{"compound": "Cr₃MoB₄", "space_group": "Cm, No. 8", "method": "RPA@r2SCAN", "energy relative to the composition-weighted average of CrB and MoB in their Cmcm forms [meV per atom]": 32.15}